Simulation summary

Calculations on Ir2GeSi in Pmc2_1 with DFT (r2SCAN) yield an atomic volume of 14.9 Å3/atom. With DFT (r2SCAN), we obtain for the (110) surface of Sc3InO in Pm-3m a work function Φ of 3.28 eV. With drift-diffusion with the PBEsol/HSE06 barrier, we obtain for TiC/1.9-nm HfO2/0.7-nm SiO2 with 1 cap-plane Ti, 3 oxygen-plane N and 4 contact-plane Al atoms a gate-source threshold voltage of 0.474 V. With hybrid DFT (HSE06), we obtain for rhombohedral perovskite CsGeI3 a calculated direct band gap of 1.09 eV. In experiments on it, the band gap is 1.6 eV. With r2SCAN+rVV10, we obtain for CaThIr in P2_1/m a ρ of 8.74 g/cc, an E_coh of 6.01 eV per atom and a total DOS at the Fermi energy of 0.756 per eV per atom. With RPBE, we obtain for the (51-1) face of Rh6Ir4Pt in C2/m an adsorption energy of atomic nitrogen at the GGA-RPBE level of -0.16 eV, an adsorption energy of atomic oxygen at the GGA-RPBE level of 0.61 eV and a ΔE_N* − ΔE_O* (RPBE) of -0.76 eV. Calculations on ThTeClF in P2_1/m with r2SCAN+D4 yield a net magnetic moment μ of 0.00 μB per atom. Calculations on Mg2HfPd2 in I4/mmm with DFT (r2SCAN) yield a calculated bandgap energy of 0.00 eV. With r2SCAN+rVV10, we obtain for NaN3 in Cmce a ΔE_f of -0.10 eV per atom. When NaN3 (R-3m) is measured, the formation enthalpy is 0.057 eV/atom (298 K). With r2SCAN, we obtain for the C-polar (111) surface of zinc-blende SiC with NC at two-thirds of the sites and arsenic at the rest an ionization energy I of 9.81 eV and an electron affinity energy of 8.10 eV. With DFT (r2SCAN), we obtain for Cu2Zn in Immm an atomic volume of 12.1 Å3/atom. Calculations on LiCu2VSe4 in P-42m with DD-r2SCANH with spin-orbit coupling yield a DD-r²SCANH E_g(min. direct) − E_g(fundamental) of 0.20 eV.